First-principles data

We ran HSE06 on Cl on O's site in amorphous InGaZnO4 (at an O site originally bonded to Ga at 1.83 Å, Zn at 1.93 Å, Zn at 1.96 Å) (remark: a learned potential made the glass; not checked against measurements; one site in one model; includes a lasting rearrangement of the glass) and found that its (+/-) defect level below the bottom of the conduction band is -1.12 eV.